rev-vdW-DF2 gives ordered BaGaAlSe3.5S0.5 (Cm, monoclinic) (remark: doubtful) a hole mass (harmonic mean over directions) of 0.637 m_e.